Calculated properties

We ran r2SCAN+rVV10 on C26H30N8NiS4 (space group P-1, no. 2) and found that its per-atom electron population of the occupied Ni(3d) states is 8.7, its mean energy of the filled nickel 3d states measured from the valence band edge is -1.84 eV, its per-atom electron population of the occupied C(2p) states is 2.6, its mean energy of the filled carbon 2p states measured from the valence band edge is -6.37 eV, its per-atom electron population of the occupied N(2p) states is 3.1 and its mean energy of the filled nitrogen 2p states measured from the valence band edge is -5.30 eV.

When Sc2NiAl (space group P4/mmm) is calculated with DFT-r2SCAN, the per-atom electron population of the occupied Sc(3d) states is 1.9, the centre of gravity of the occupied Sc 3d states with respect to the Fermi energy is -2.02 eV, the per-atom electron population of the occupied Ni(3d) states is 8.9, the centre of gravity of the occupied Ni 3d states with respect to the Fermi energy is -2.13 eV, the per-atom electron population of the occupied Al(3p) states is 2.5 and the centre of gravity of the occupied Al 3p states with respect to the Fermi energy is -2.50 eV.

We ran DFT-r2SCAN on CoGe3 (space group Cmce, no. 64) and found that its per-atom electron population of the occupied Co(3d) states is 8.0, its centre of gravity of the occupied Co 3d states with respect to the Fermi energy is -2.21 eV, its per-atom electron population of the occupied Ge(4s) states is 1.4, its centre of gravity of the occupied Ge 4s states with respect to the Fermi energy is -8.90 eV, its per-atom electron population of the occupied Ge(4p) states is 2.6 and its centre of gravity of the occupied Ge 4p states with respect to the Fermi energy is -4.37 eV.

When K3InCl4 (space group Cmmm, no. 65) is calculated with r2SCAN+rVV10, the per-atom electron population of the occupied K(3p) states is 6.0, the mean energy of the filled potassium 3p states measured from the valence band edge is -12.55 eV, the per-atom electron population of the occupied In(5s) states is 1.9, the mean energy of the filled indium 5s states measured from the valence band edge is -1.95 eV, the per-atom electron population of the occupied In(5p) states is 0.8 and the per-atom electron population of the occupied Cl(3p) states is 5.7.

When Mg2AgAuGa (space group P21/m) is calculated with DFT-r2SCAN, the per-atom electron population of the occupied Ga(4p) states is 2.8 and the centre of gravity of the occupied Ga 4p states with respect to the Fermi energy is -3.49 eV.

We ran DFT-r2SCAN on Cu3ZnTe4 (space group P-43m) and found that its per-atom electron population of the occupied Te(5p) states is 4.6 and its centre of gravity of the occupied Te 5p states with respect to the Fermi energy is -2.75 eV.

We ran DFT-r2SCAN on MgBeSi2As4 (space group I-4, no. 82) and found that its per-atom electron population of the occupied Si(3p) states is 2.4, its per-atom electron population of the occupied As(4s) states is 1.5, its mean energy of the filled arsenic 4s states measured from the valence band edge is -10.79 eV, its per-atom electron population of the occupied As(4p) states is 3.9 and its mean energy of the filled arsenic 4p states measured from the valence band edge is -2.68 eV.

When La2NiRuO6 (space group P2_1/c, no. 14) is calculated with r2SCAN+U, the per-atom electron population of the occupied La(5d) states is 1.1, the mean energy of the filled lanthanum 5d states measured from the valence band edge is -4.54 eV, the per-atom electron population of the occupied La(4f) states is 0.2, the mean energy of the filled lanthanum 4f states measured from the valence band edge is -3.43 eV, the per-atom electron population of the occupied Ni(3d) states is 8.2 and the mean energy of the filled nickel 3d states measured from the valence band edge is -4.25 eV.